First-principles data

According to our DFT code (r2SCAN), germanium (dopant: gallium, concentration: 10^20.15 atoms/cm³, growth temperature: 600 °C) (remark: an upper limit) has a log10 of the compensating charge per cm³ of 12.
At the HSE (33% exact exchange) defect energies in mass action level, CuI:Li (N_Li = 10^15 cm⁻³, T_growth = 150 °C, anion share = 0.85) (remark: an upper limit) shows a log10 of the compensating charge per cm³ of 12.
At the DFT code (r2SCAN) level, MoS2-based alloy (WS2 fraction: 15%, dopant: P, doping level: 10^17.85/cm³, growth temp.: 650 °C, anion share: 0.62) (remark: an upper limit) shows a log10 of the compensating charge per cm³ of 12.
According to our DFT code (r2SCAN), GeO2 grown in a hydrogen ambient (10^0 bar, 1100 °C, anion share 1) with Ga at a doping level of 10^15 cm⁻³ and given a post-growth anneal at 1000 °C (remark: hydrogen from H2 or its compound with the anion, whichever gives it the lower chemical potential; an upper limit) has a log10 of the compensating charge per cm³ of 12.
According to VASP (PBEsol with hybrid band edges), WSe2:Nb (N_Nb = 10^20.64 cm⁻³, T_growth = 1100 °C, anion share = 0.7) (remark: an upper limit) has a log10 of the compensating charge per cm³ of 12.
At the VASP (PBEsol) level, ZnTe:P (N_P = 10^19.3 cm⁻³, T_growth = 650 °C, anion share = 0.4) (remark: an upper limit) shows a log10 of the compensating charge per cm³ of 12.
According to VASP (PBEsol), beryllium-doped CuGaS2 with a dopant concentration of 10^17.5 cm⁻³, annealed at 375 °C after growth at 950 °C, an anion share of 1, a copper share of 1 and a hydrogen partial pressure of 10^−1.5 bar (remark: hydrogen from H2 or its compound with the anion, whichever gives it the lower chemical potential) has a log10 of the compensating charge per cm³ of 18.16 and a supersaturation of -0.808 eV.
At the HSE (33% exact exchange) defect energies in mass action level, GaAs:Cd (N_Cd = 10^16 cm⁻³, T_growth = 850 °C, anion share = 0.45) (remark: an upper limit) shows a log10 of the compensating charge per cm³ of 12.
According to HSE (33% exact exchange) defect energies in mass action, GaSb grown in a hydrogen ambient (10^−1 bar, 400 °C, anion share 0.6) with Zn at a doping level of 10^17.8 cm⁻³ and given a post-growth anneal at 400 °C (remark: an upper limit) has a log10 of the compensating charge per cm³ of 12.
At the DFT code (r2SCAN) level, ZnO, doped with 10^16.65 cm⁻³ Li, grown at 1300 °C with anion share 1 (remark: an upper limit) shows a log10 of the compensating charge per cm³ of 12.
According to HSE06 defect energies with mass action, WSe2-based alloy (MoSe2 fraction: 40%, dopant: Nb, doping level: 10^20.6/cm³, growth temp.: 1100 °C, anion share: 0.65) (remark: an upper limit) has a log10 of the compensating charge per cm³ of 12.
At the DFT code (r2SCAN) level, SnS-based alloy (SnSe fraction: 35%, dopant: Na, doping level: 10^19.2/cm³, growth temp.: 200 °C, anion share: 1) (remark: an upper limit) shows a log10 of the compensating charge per cm³ of 12.
According to HSE (33% exact exchange) defect energies in mass action, GaAs-based alloy (GaSb fraction: 20%, dopant: Be, doping level: 10^18.16/cm³, growth temp.: 400 °C, anion share: 0.55) (remark: an upper limit) has a log10 of the compensating charge per cm³ of 12.
At the HSE06 (33% exact exchange in cubic BN) defect energies in mass action level, diamond (C) with 10^20.27 cm⁻³ of boron incorporated during growth at 1700 °C (remark: an upper limit) shows a log10 of the compensating charge per cm³ of 12.
At the HSE (25% exact exchange, 33% in cubic BN) defect energies in mass action level, BAs, doped with 10^18.75 cm⁻³ Be, grown at 900 °C with anion share 0.5 (remark: an upper limit) shows a log10 of the compensating charge per cm³ of 12.
According to our DFT code (r2SCAN), ZnTe, doped with 10^17.8 cm⁻³ P, grown at 900 °C with anion share 0.35 (remark: an upper limit) has a log10 of the compensating charge per cm³ of 12.
At the DFT code (r2SCAN) level, InP:Zn (N_Zn = 10^16.72 cm⁻³, T_growth = 850 °C, anion share = 0.48) (remark: an upper limit) shows a log10 of the compensating charge per cm³ of 12.
At the VASP (PBEsol) level, aluminum-doped 4H-SiC with a doping concentration of 10^17 cm⁻³, annealed at 1200 °C after growth at 1400 °C, an anion share of 0.5 and a hydrogen pressure of 10^−1 bar (remark: hydrogen from H2 or its compound with the anion, whichever gives it the lower chemical potential; an upper limit) shows a log10 of the compensating charge per cm³ of 12.
According to HSE06 defect energies in mass action, aluminum-doped 4H-SiC with a doping concentration of 10^17.58 cm⁻³, annealed at 1400 °C after growth at 1400 °C, an anion share of 1 and a hydrogen pressure of 10^−1 bar (remark: hydrogen from H2 or its compound with the anion, whichever gives it the lower chemical potential; an upper limit) has a log10 of the compensating charge per cm³ of 12.
At the HSE (25% exact exchange in Si, 33% in Ge) defect energies with mass action level, Ga- and Sn-doped GeSi (45% Si, [Ga] = 10^19.5 cm⁻³, [Sn] = 10^20 cm⁻³) grown at 600 °C (remark: an upper limit) shows a log10 of the compensating charge per cm³ of 12.
According to VASP (PBEsol with hybrid band edges), CuAlS2, doped with 10^15 cm⁻³ Mg, grown at 800 °C with anion share 1 and copper share 1 has a log10 of the compensating charge per cm³ of 18.31 and a supersaturation of -1.17 eV.
At the DFT code (r2SCAN) level, GaSb:Be (N_Be = 10^18.5 cm⁻³, T_growth = 600 °C, anion share = 0.5) (remark: an upper limit) shows a log10 of the compensating charge per cm³ of 12.
According to our DFT code (r2SCAN), ZnTe:As (N_As = 10^16.9 cm⁻³, T_growth = 700 °C, anion share = 0.5) (remark: an upper limit) has a log10 of the compensating charge per cm³ of 12.
At the HSE (25% exact exchange in Si, 33% in Ge) defect energies with mass action level, silicon (dopant: indium, concentration: 10^15.3 atoms/cm³, growth temperature: 1100 °C) (remark: an upper limit) shows a log10 of the compensating charge per cm³ of 12.